First-principles data

| Formula | Theory | Remark | Thermochemical onset at 0 K [eV] |
|---|---|---|---|
| gas-phase dissociative electron attachment e⁻ + WO2(OH)(OtBu) → WO(OH)(OtBu)⁻ + O | B2GP-PLYP-D3(BJ)//ωB97X-D3(BJ) | not checked against measurements | 6.56 |
| gas-phase dissociative ionization e⁻ + Mo(EtCp)(CO) → Mo(CO) + EtCp⁺ + 2 e⁻ | ωB97M-V//ωB97X-D3(BJ) | not checked against measurements; a ground state's spin is unsure | 12.06 |